Compound & Symmetry & Functional & Reflectance (450 nm) [%] & Reflectance (550 nm) [%] & Reflectance (633 nm) [%] & Reflectance (650 nm) [%] \\
\hline
HfIn$_{2}$Zr$_{5}$ & Pbam, #55 & DFT-r2SCAN & 53 & 56 & 58 & 57 \\
Pd8Se & P-62m & DFT-r2SCAN & 64 & 64 & 66 & 68 \\
NbWMo14 & P4/mmm & DFT-r2SCAN & 60 & 59 & 61 & 61 \\
Al$_{3}$Pd$_{4}$Y$_{2}$ & Cmce, #64 & DFT-r2SCAN & 43 & 55 & 59 & 60 \\
HfN$_{6}$Ti$_{4}$ & Cmcm, #63 & DFT-r2SCAN & 34 & 27 & 19 & 17 \\
IrRh$_{2}$Y$_{4}$ & R$\bar{3}$m, #166 & DFT-r2SCAN & 41 & 51 & 59 & 59 \\
Bi$_{8}$Pd$_{3}$Sr$_{4}$ & P$\bar{4}$m2, #115 & r²SCAN+rVV10 & 36 & 59 & 66 & 68 \\
Rh$_{3}$Y$_{4}$Zn & P4/mmm, #123 & DFT-r2SCAN & 39 & 39 & 47 & 50 \\
GeNi$_{3}$Ta$_{2}$ & P6$_{3}$/mmc, #194 & DFT-r2SCAN & 52 & 54 & 55 & 55 \\
MnPd4PtP & P4/mmm & DFT-r2SCAN & 54 & 59 & 60 & 59 \\
CuHf$_{6}$P$_{2}$ & P$\bar{6}$2m, #189 & DFT-r2SCAN & 49 & 51 & 54 & 53 \\
Mg$_{2}$NiSi & P6$_{3}$/mmc, #194 & DFT-r2SCAN & 48 & 50 & 48 & 48 \\
MgRhRuV & F$\bar{4}$3m, #216 & DFT-r2SCAN & 65 & 63 & 66 & 66 \\
Sc8Ru2Pt & Imm2 & DFT-r2SCAN & 46 & 48 & 51 & 51 \\
BaPt5Ge3 & Cmcm & DFT-r2SCAN & 46 & 50 & 52 & 53 \\
AgGd$_{2}$Hg & Fm$\bar{3}$m, #225 & DFT-r2SCAN & 41 & 49 & 47 & 47 \\
CaRh$_{3}$Zn$_{2}$ & P6/mmm, #191 & DFT-r2SCAN & 60 & 68 & 70 & 70 \\
Ba$_{5}$Ga$_{5}$Ge & P$\bar{6}$m2, #187 & DFT-r2SCAN & 49 & 50 & 50 & 51 \\
Ni9SnSi2 & P4/mmm & DFT-r2SCAN & 58 & 68 & 70 & 70 \\
Au$_{8}$In$_{2}$Y & C2/m, #12 & DFT-r2SCAN & 59 & 65 & 65 & 64 \\
Ag$_{3}$PtSc$_{4}$ & P4/mmm, #123 & DFT-r2SCAN & 31 & 36 & 49 & 51 \\
Pd$_{6}$SrZr & P4/mmm, #123 & DFT-r2SCAN & 53 & 60 & 54 & 53 \\
Y2Pt6ZnB & R-3m & DFT-r2SCAN & 57 & 53 & 53 & 52 \\
Bi$_{4}$Ca$_{3}$Sc$_{2}$ & C2/m, #12 & r²SCAN+rVV10 & 41 & 43 & 45 & 45 \\
BaCaGaGe & Amm2 & DFT-r2SCAN & 40 & 43 & 47 & 47 \\
CaGa$_{3}$Y & Cmcm, #63 & DFT-r2SCAN & 42 & 50 & 44 & 44 \\
Ca$_{2}$GeSi & Amm2, #38 & DFT-r2SCAN & 43 & 41 & 34 & 33 \\
ZnGa6Al2 & P-6m2 & DFT-r2SCAN & 95 & 94 & 95 & 95 \\
Au$_{6}$Ba$_{2}$BiZn & C2/m, #12 & DFT-r2SCAN & 52 & 58 & 60 & 61 \\
CaLaMgZn & P4mm, #99 & DFT-r2SCAN & 61 & 61 & 62 & 61 \\
CoIrPt & I4mm, #107 & DFT-r2SCAN & 73 & 73 & 74 & 74 \\
KPRh$_{2}$Sb & I4mm, #107 & DFT-r2SCAN & 44 & 45 & 35 & 34 \\